Computed values

Q: What does HSE06 give for gadolinium-doped wurtzite Ga0.75Sc0.25N (4.17% of cation sites) (0 GPa, Ga34Sc12Gd2N48 quasirandom supercell, single configuration) (remark: not checked against measurements)?
A: The c-axis longitudinal acoustic velocity with piezoelectric stiffening is 7.07 km/s.

Task: estimate the LDA result for wurtzite AlN with Zn on 16.7% of the cation sites and Hf on 16.7% of the cation sites ((0001) film at -1% biaxial strain, one quasi-random Al32Zn8Hf8N48 cell) (remark: not checked against measurements).
Answer: c-axis longitudinal acoustic velocity with piezoelectric stiffening 7.58 km/s

Task: estimate the LDA result for wurtzite-structure GaN containing 4.17 at.% zinc and 4.17 at.% titanium relative to total cations (0 GPa, Ga44Zn2Ti2N48 quasirandom supercell, single configuration) (remark: not checked against measurements).
Answer: c-axis longitudinal acoustic velocity with piezoelectric stiffening 8.00 km/s

Task: estimate the PBEsol result for wurtzite-structure GaN containing 8.33 at.% magnesium and 8.33 at.% silicon relative to total cations ((0001) film, biaxial strain ε = 0%, one quasi-random cation arrangement in a Ga40Mg4Si4N48 cell) (remark: not checked against measurements).
Answer: c-axis longitudinal acoustic velocity with piezoelectric stiffening 8.06 km/s

Q: What does r²SCAN give for wurtzite-structure AlN containing 25 at.% magnesium and 12.5 at.% tantalum relative to total cations ((0001) film, biaxial strain ε = -1%, one quasi-random cation arrangement in an Al30Mg12Ta6N48 cell) (remark: not checked against measurements)?
A: The c-axis longitudinal acoustic velocity with piezoelectric stiffening is 8.13 km/s.

Task: estimate the LDA result for wurtzite ZnO with Ca on 8.33% of the cation sites ((0001) film at -2% biaxial strain, one quasi-random Zn44Ca4O48 cell) (remark: not checked against measurements).
Answer: c-axis longitudinal acoustic velocity with piezoelectric stiffening 6.76 km/s

Task: estimate the r²SCAN result for Zn-doped wurtzite Al0.67Sc0.33N with 18.8% cation substitution and compensating N vacancies on 6.25% of N sites (0 GPa, Al23Sc16Zn9N45 quasirandom supercell, single configuration).
Answer: c-axis longitudinal acoustic velocity with piezoelectric stiffening 7.42 km/s

Q: What does r²SCAN give for Sc-substituted wurtzite GaN (16.7% of all cation sites) with neighboring c-plane cation layers filled one by one (supercell of Ga40Sc8N48, σij = 0 for all components) (remark: not checked against measurements)?
A: The c-axis longitudinal acoustic velocity with piezoelectric stiffening is 7.83 km/s.

Task: estimate the r²SCAN result for wurtzite AlN with In on 33.3% of the cation sites ((0001) film at -3% biaxial strain, one quasi-random Al32In16N48 cell) (remark: not checked against measurements).
Answer: c-axis longitudinal acoustic velocity with piezoelectric stiffening 8.93 km/s

Task: estimate the r²SCAN result for wurtzite GaN with B on 25% of the cation sites (stress-free, one quasi-random Ga36B12N48 cell) (remark: not checked against measurements).
Answer: c-axis longitudinal acoustic velocity with piezoelectric stiffening 8.39 km/s

Task: estimate the r²SCAN result for La-substituted wurtzite AlN (16.7% of all cation sites) with neighboring c-plane cation layers filled one by one (supercell of Al40La8N48, σij = 0 for all components).
Answer: c-axis longitudinal acoustic velocity with piezoelectric stiffening 8.38 km/s

Task: estimate the LDA result for wurtzite-structure GaN containing 8.33 at.% strontium and 8.33 at.% titanium relative to total cations (0 GPa, Ga40Sr4Ti4N48 quasirandom supercell, single configuration) (remark: not checked against measurements).
Answer: c-axis longitudinal acoustic velocity with piezoelectric stiffening 7.32 km/s